Computed values

transition-state theory on optB88-vdW//r²SCAN+rVV10 predicts that the reaction [C4H10O3P]* + Mo(cht)(CO)3 → [C4H10O3P]Mo(cht)(CO)2* + CO (Mo(cht)(CO)3 = tricarbonyl(cycloheptatriene)molybdenum) at a full inhibitor layer of butylphosphonic acid (bound by BuPO3H2 → PC4H10O3* + ½ H2; 5.6 per nm²), less one molecule per cell, on TiN(100) (clean surface) (at a gas pressure of 10 Pa, in a 1.78 nm² simulation cell) (remark: not checked against measurements; a higher saddle may lie on the way; a spectator ligand has slipped on or left its metal; with estimated vibrations) has a lg(k_rev/s⁻¹), T = 250 °C of 9.3 and a lg of the reactive collision probability at the surface at 250 °C of -34.1. transition-state theory on r²SCAN+rVV10 predicts that the reaction WOCl4 → WOCl3* + Cl* at a full inhibitor layer of butanethiol (bound by BuSH → C4H9* + S* + ½ H2; 2.7 per nm²) on clean W(110) (at a gas pressure of 10 Pa, in a 1.48 nm² simulation cell) (remark: not checked against measurements; an unconfirmed saddle; each molecule is taken to wait as the bound ion; the inhibitors move aside, over an unknown barrier; the top may be a constrained point on the way into the layer; with estimated vibrations) has a lg(k_rev/s⁻¹), T = 400 °C of 1.0.